sapphire (alumina), defect pair of a Ca substitutional on Al and a Mg substitutional on Al, charge -1, spin 1/2, about C1 symmetry, nucleus: Al with 6 O at 1.85 to 1.98 Å, 1.85 Å from the atom with the most spin by r2SCAN on HSE06 geometries -> ²⁷Al quadrupolar coupling constant -1.88 MHz, spin-up minus spin-down electron count in the atom's Voronoi cell -0.003 electrons
aluminum nitride, W substitutional on Al, charge +2, spin 1/2, about Cs symmetry, nucleus: Al with 4 N at 1.87 to 1.96 Å, 3.23 Å from the atom with the most spin by PBEsol on HSE06 geometries -> ²⁷Al quadrupolar coupling constant 6.06 MHz, spin-up minus spin-down electron count in the atom's Voronoi cell 0.015 electrons
cubic yttrium oxide, defect pair of an Al substitutional on Y and an Al substitutional on Y, charge -1, spin 1/2, on the Y site with 6 O at a mean 2.28 Å and the Y site with 6 O at a mean 2.28 Å, about C1 symmetry, nucleus: Al with 4 O at 1.81 to 1.89 Å, part of the defect, 6.27 Å from the atom with the most spin by r2SCAN on HSE06 geometries -> ²⁷Al quadrupolar coupling constant -5.87 MHz, spin-up minus spin-down electron count in the atom's Voronoi cell 0.000 electrons
ordered Hf0.5Zr0.5O2 (Pc, monoclinic), defect pair of an Al substitutional on Zr and a F substitutional on O, polar orthorhombic phase, Hf and Zr in alternate (001) planes, charge -1, spin 1/2, on the O site with 1 Hf and 2 Zr at a mean 2.11 Å, about C1 symmetry, nucleus: Al with 5 O at 1.90 to 1.98 Å and 1 F at 1.93 Å, part of the defect, 3.95 Å from the atom with the most spin by r2SCAN on HSE06 geometries -> ²⁷Al quadrupolar coupling constant 4.21 MHz, spin-up minus spin-down electron count in the atom's Voronoi cell 0.000 electrons